Formula	Space group	Functional	Result
Mo$_4$Ni$_3$	P6/mmm	SevenNet-0 (machine-learned potential)	G$_H$ 77.86 GPa; VRH Young's modulus 212.2 GPa; elastic stiffness constant C$_{11}$ 350.6 GPa; elastic stiffness constant C$_{12}$ 199.6 GPa; elastic stiffness constant C$_{13}$ 179.3 GPa; elastic stiffness constant C$_{33}$ 533.3 GPa
ordered InP$_{0.125}$As$_{0.375}$Sb$_{0.5}$	Pmm2	PBEsol	G$_H$ 22.82 GPa; VRH Young's modulus 59.36 GPa; ν$_H$ 0.300; theoretical Vickers hardness (H$_v$, empirical model) 3.446 GPa
CoPt5	P4/mmm	SevenNet-0 (machine-learned potential)	G$_H$ 56.93 GPa; VRH Young's modulus 156.8 GPa; elastic stiffness constant C$_{11}$ 365.4 GPa; elastic stiffness constant C$_{12}$ 108.7 GPa; elastic stiffness constant C$_{13}$ 184.2 GPa; elastic stiffness constant C$_{33}$ 236.4 GPa
WPt$_4$Cu$_3$	I4/mmm	EAM (force field)	G$_H$ 54.71 GPa; VRH Young's modulus 150.8 GPa; elastic stiffness constant C$_{11}$ 237.5 GPa; elastic stiffness constant C$_{12}$ 188.6 GPa; elastic stiffness constant C$_{13}$ 188.8 GPa; elastic stiffness constant C$_{33}$ 243.6 GPa
Nb$_2$MoGe$_6$	C222	PET-OMat-S (machine-learned potential)	G$_H$ 92.59 GPa; VRH Young's modulus 228.7 GPa; ν$_H$ 0.235; longitudinal wave velocity of the polycrystalline aggregate 5.713 km/s; polycrystalline shear wave velocity 3.362 km/s; Debye temperature from elastic constants 438.8 K
V$_3$Cr$_2$Ru	P4/mmm	PET-OMat-S (machine-learned potential)	G$_H$ 81.62 GPa; VRH Young's modulus 218.4 GPa; elastic stiffness constant C$_{11}$ 400.9 GPa; elastic stiffness constant C$_{12}$ 134.1 GPa; elastic stiffness constant C$_{13}$ 135.1 GPa; elastic stiffness constant C$_{33}$ 409.6 GPa
CrPO$_5$	P4/n	rVV10	G$_H$ 39.40 GPa; VRH Young's modulus 93.06 GPa; elastic stiffness constant C$_{11}$ 184.3 GPa; elastic stiffness constant C$_{12}$ 42.31 GPa; elastic stiffness constant C$_{13}$ 25.80 GPa; elastic stiffness constant C$_{33}$ 32.25 GPa
ordered YSc$_{0.5}$Al$_{0.5}$N$_2$	I$\bar{4}$	PBEsol	G$_H$ 36.48 GPa; VRH Young's modulus 100.7 GPa; elastic stiffness constant C$_{11}$ 174.2 GPa; elastic stiffness constant C$_{12}$ 126.6 GPa